DFT results

Co₃Ru₃MoTi (Pm, #6) / DFT (PBE) / mean bond length between the Ti site and its 12 nearest neighbours 2.643 Å
Ga₆TiNb (C2/m, #12) / DFT (PBEsol) / mean bond length between the Ti site and its 12 nearest neighbours 2.796 Å
ordered TiNiGe₀.₅Si₁.₅ (Pm, #6) / DFT (PBEsol) / mean bond length between the Ti site and its 12 nearest neighbours 2.764 Å